Calculated properties

2H-molybdenum disulphide [P6_3/mmc], B interstitial defect (B_i)
functional: r2SCAN+rVV10 with HSE06 band edges
remark: further charges may be stable
number of singly occupied orbitals in the +3 charge state: 0.00
number of singly occupied orbitals in the +2 charge state: 1
number of singly occupied orbitals in the +1 charge state: 0.00
number of singly occupied orbitals in the 0 charge state: 1
number of singly occupied orbitals in the -1 charge state: 0.00

stannite-type CuZn2InSe4, substitutional Cr impurity at the Zn site (Cr_Zn)
functional: r2SCAN with HSE06 band edges
number of singly occupied orbitals in the +2 charge state: 2
number of singly occupied orbitals in the +1 charge state: 3
number of singly occupied orbitals in the 0 charge state: 4

Zn2TaN3 [Cmc2_1], N interstitial (N_i)
functional: r2SCAN with HSE06 band edges
number of singly occupied orbitals in the +2 charge state: 1
number of singly occupied orbitals in the +1 charge state: 0.00
number of singly occupied orbitals in the 0 charge state: 1
number of singly occupied orbitals in the -1 charge state: 0.00
number of singly occupied orbitals in the -3 charge state: 0.00

ε-silver vanadium oxide [C2/m], O interstitial (O_i)
functional: r2SCAN with HSE06 band edges
remark: further charges may be stable
number of singly occupied orbitals in the +1 charge state: 1
number of singly occupied orbitals in the 0 charge state: 0.00
number of singly occupied orbitals in the -2 charge state: 0.00

AgMg2InSe4 [Cm], Mg monovacancy (V_Mg), Wyckoff position 2a (0.23, 0, 0.58)
functional: r2SCAN+rVV10 with HSE06 band edges
number of singly occupied orbitals in the 0 charge state: 0.00
number of singly occupied orbitals in the -1 charge state: 1
number of singly occupied orbitals in the -2 charge state: 0.00

Mg3WN4 [Pmn2_1], N interstitial (N_i)
functional: r2SCAN with HSE06 band edges
remark: further charges may be stable
number of singly occupied orbitals in the +3 charge state: 0.00
number of singly occupied orbitals in the +2 charge state: 1
number of singly occupied orbitals in the +1 charge state: 0.00
number of singly occupied orbitals in the 0 charge state: 1
number of singly occupied orbitals in the -1 charge state: 0.00
number of singly occupied orbitals in the -3 charge state: 0.00

barium magnesium disilicate [C2/c], substitutional Al impurity at the Mg site (Al_Mg)
functional: r2SCAN with HSE06 band edges
number of singly occupied orbitals in the +1 charge state: 0.00
number of singly occupied orbitals in the 0 charge state: 1
number of singly occupied orbitals in the -1 charge state: 0.00

Ag2InGaS4 [I-4], In monovacancy (V_In)
functional: r2SCAN with HSE06 band edges
remark: further charges may be stable
number of singly occupied orbitals in the +3 charge state: 0.00
number of singly occupied orbitals in the +2 charge state: 1
number of singly occupied orbitals in the +1 charge state: 0.00
number of singly occupied orbitals in the -1 charge state: 2
number of singly occupied orbitals in the -2 charge state: 1
number of singly occupied orbitals in the -3 charge state: 0.00